Computed values

With r²SCAN, we obtain for TaN (P-62m) (ε-phase structure, in tension along [2-1-10], other stresses relaxed) a strain energy at 15% tensile strain of 299.4 meV/atom, a strain energy at 17.5% tensile strain of 390.3 meV/atom, a strain energy at 19% tensile strain of 447.2 meV/atom, a strain energy at 19.6% tensile strain of 469.5 meV/atom, a strain energy at 20% tensile strain of 485.6 meV/atom and a strain energy at 20.6% tensile strain of 509.0 meV/atom.
With r²SCAN+rVV10, we obtain for the reaction Al-O-H* + Zr(NMe2)4 → Al-O-Zr(NMe2)3* + HNMe2 (next cycle's ligand exchange; following O-H* + AlMe3 → O-AlMe2* + CH4 and then O-AlMe2* + H2O → O-AlMe(OH)* + CH4 and then O-AlMe(OH)* + H2O → O-Al(OH)2* + CH4; the grafted Al is bonded to one O and one OH of the surface) on α-cristobalite SiO2(101) surface with 4.9 single silanol groups/nm² (cell area 1.63 nm²) (remark: other bonds change too; the starting surface has a lower form; charges from the smooth valence density) a Bader charge Q_B (reacting O, TS) of -1.46 e, a Bader charge Q_B (reacting H, TS) of 0.62 e, a Bader charge Q_B (reacting Zr, TS) of 2.38 e and a Bader charge Q_B (reacting N, TS) of -1.29 e.
Calculations on the reaction SiCl3* + H* → SiCl2* + HCl(g) (elimination from an adsorbed fragment; the group's Cl leaves with the other site's H, and its Si atom bonds to that site) at neighbouring atoms of two dimers in one row (Ge-SiCl3 and Ge-H) on H-terminated Ge(001)-(2×1) except at the reaction site (2.56 nm² supercell) with rev-vdW-DF2//r²SCAN+rVV10 (remark: not checked against measurements) yield a forward activation energy of 2.43 eV and an E_a,rev (from adsorbed products) of 1.06 eV.
With HSE06, we obtain for interstitial O near the interface of amorphous Al2O3 on amorphous InGaZnO4 (0.5 Å into the amorphous InGaZnO4 from interface 2, bonded to 1 O + 1 Zn at charge +2, bonded to 1 Al + 2 In + 1 Zn at charge -2) (remark: one site in one model; includes a wider rearrangement of the stack; not converged with the cell's size; its depth differs with its charge; this method missed its lab check; includes rebonding) a mass-weighted displacement ΔQ between charge states +1 and -2 of 25.7 amu^½ Å.
Calculations on sulfur interstitial migration in iridium monosilicide (Pnma) ((100)-plane migration, highest saddle, S onto a Si site with Si pushed out, S neighbouring 3 Si and 2 Ir, Si displaced from lattice positions) with r²SCAN yield a QTAIM atomic charge q(S) of -0.90 e and a QTAIM atomic basin volume of S of 15.1 Å^3.
Calculations on the step SiH3CH3* → SiH2CH3* + H* on EtCp-precovered CoSi(100) (Co/Si termination, 1.9 EtCp nm⁻²) (supercell area of 1.56 nm²) with rev-vdW-DF2 (remark: this method missed its lab check on clean surfaces' barriers; it may split as it lands) yield a barrier height from the adsorbed reactant to the transition state of 0.15 eV.
Calculations on a W atom (in Cl3OW; bonded to O and 3 Cl, and to 2 Mo of the surface) of reacted WOCl4 (split into Cl3OW (on Mo) and Cl (on Mo)) on clean Mo(110) surface (adsorbate coverage of 0.89 per nm²) with RPBE ΔSCF on r²SCAN+rVV10 geometries (remark: not checked against measurements; other products may be lower; less sure for a transition metal in a compound) yield a work-function-corrected W 4f7/2 binding-energy shift (φ of the adsorbate-free surface added) relative to W coordinated by O and 4 Cl in the free WOCl4 molecule of -5.98 eV.
With r²SCAN, we obtain for interstitial O in the near-interface region of the Al2O3/GaN(0001) system (0.2 Å into the amorphous Al2O3 from interface 2, the N face, (000-1), of GaN against Al2O3, bonded to 3 Al at charge 0, bonded to 4 Al at charge -2) (remark: one site in one model; shallow levels aren't counted; the defect moves or rebonds away from this site; its depth differs with its charge) an energetically favoured charge state with E_F at the top of the GaN valence band of 0.00 e and a q (E_F at GaN CBM) of -2 e.